{"formula": "Hf3Zr7Ga3Sb3", "sg": "#189", "xc": "r2SCAN", "mean Bader basin volume (Hf) [Å³]": 20.0, "mean Bader basin volume (Zr) [Å³]": 17.0, "mean Bader basin volume (Ga) [Å³]": 24.0, "mean Bader basin volume (Sb) [Å³]": 28.9}